Computed values

r²SCAN run on AuMgCe in P-62m finished: volume per atom = 24.6 Å³ per atom
r2SCAN+U with independent particles and r2SCAN+U's gap, at long wavelengths run on cobalt ludwigite (Co3O5B), gap: own, wavelength: 432, thickness: 500 finished: independent-particle refractive index in the long-wavelength limit = 2.32, IPA birefringence Δn(0) in the static limit = 0.146
r2SCAN+rVV10 run on In2Ag2Te3Se in C2 finished: heat of formation = -0.36 eV/atom
r2SCAN+rVV10 run on In3Cd2Li3 in Immm finished: heat of formation = -0.25 eV/atom
HSE06 run on K2VS2F in P2/m finished: calculated band-gap energy = 1.99 eV
r2SCAN+DMFT at 600 K run on W2RbO6 in R3m finished: resistivity change with the assumed scattering rate scaled by 0.1 = 25 %, paramagnetic DMFT electronic thermal conductivity at 600 K = 1.5 W/(m K)
Boltzmann equation in r2SCAN run on GaCu3S4 in I-42m (remark: without scattering by electrons; metallic, and in good metals electrons carry most of the heat; the lattice part leaves out scattering by electrons, so may be too high) finished: κ_e at 300 K (Wiedemann–Franz, r2SCAN) = 26.00 W/(m K), highest-to-lowest directional ratio of lattice thermal conductivity κ_l at 300 K obtained by solving the BTE with r2SCAN force constants = 1.07, κ_lat along the lowest-conductivity axis (T = 300 K, BTE, r²SCAN) = 20.91 W/(m K), average lattice thermal conductivity at 300 K from the Boltzmann transport equation with r2SCAN = 21.42 W/(m K)
r²SCAN run on W4ZrHf in F-43m finished: magnetic moment per atom = 0.00 μ_B/atom
derived from the Bethe-Salpeter equation (on r2SCAN's bands, from G0W0's gap), with any spin-orbit correction run on cubic K2LiAlF6 in Fm-3m finished: lowest bright exciton energy (incl. any SOC shift) = 11.83 eV
r²SCAN run on Sc5Se4S in R-3m finished: volume per atom = 19.8 Å³ per atom
a learned potential, harmonic, on a structure that the potential relaxed and DFT didn't run on InScS3 in Cmc2_1 finished: wavenumber of the lowest-lying q = 0 optical phonon computed with an ML potential (negative for an unstable mode) = -27 cm-1, ω_max(Γ) (MLIP, no LO-TO splitting) = 359 cm-1, lowest phonon frequency at cell-doubling wavevectors from a machine-learning potential (negative if imaginary) = -32 cm-1, wavenumber of the largest imaginary mode from a machine-learned force field (written as negative, 0 if absent) = -32 cm-1, highest phonon wavenumber calculated with a machine-learning force field = 421 cm-1
r²SCAN run on BiInTi6(2 0 1) surface in Pm-3 finished: surface energy σ = 1.58 J m-2
r²SCAN run on ErHo6S8 in Fm-3m finished: crystal density = 7.20 g cm⁻³, energy relative to competing phases = -2 meV per atom, DOS at E_F = 0.30 per eV per atom
OFR2 run on CoMn3Si4 in R3 (remark: the magnetic order is undecided) finished: maximum local moment m_max = 0.63 μ_B, magnetic polarization J = 0.00 T, spin polarization ratio at the Fermi energy (absolute value) = 0.00 %, energy of the lowest non-ferromagnetic order relative to the ferromagnetic state = -2 meV per magnetic atom
r²SCAN run on Nb2Sn2O7 in C2/m finished: crystal density = 5.66 g cm⁻³, energy relative to competing phases = 100 meV per atom, E_coh per atom = 5.84 eV/atom
r²SCAN run on β-MoB2 in R-3m finished: heat of formation = -0.45 eV/atom [experiment: MoB2 (phase not stated): formation enthalpy = -23 kcal/mol (298 K)]
HSE06 run on Mg3CaO4 in Imm2 finished: calculated minimum direct band gap = 4.59 eV
HSE06 run on TaGaSrO5 in C2/c finished: heat of formation = -2.80 eV/atom
strained cells' levels (r2SCAN, without spin-orbit coupling) run on CuAu-I ordered InGaAs2 in P-4m2 finished: hole deformation potential = 2.8 eV
r²SCAN run on Ca2InTaO6 in P21/c finished: heat of formation = -2.99 eV/atom
r2SCAN+rVV10 run on CaBi4O9 in P2/c finished: crystal density = 8.38 g cm⁻³, energy relative to competing phases = 25 meV per atom, E_coh per atom = 4.20 eV/atom
r2SCAN+rVV10 run on AgBa(1 0 1) surface in Pnma finished: surface energy σ = 0.56 J m-2
GGA-PBEsol run on Hg2GeSiAs4(1 2 1) surface in I-4 finished: surface energy σ = 0.54 J m-2
r²SCAN run on W3Ba2O10 in C2/m finished: compression modulus = 131 GPa